stishovite (SiO₂), (100) face, 10.6 Å thick film / RPBE (remark: doubtful: it includes the strain energy of another functional's geometry) / surface formation energy: 0.70 J/m² [measured: SiO2 (phase not stated): mean surface energy = 0.287 J/m² (surface free energy in vacuo)]
quartz-type GeO₂(0001) slab, 7.5 Å thick film / LDA / surface formation energy: 1.01 J/m²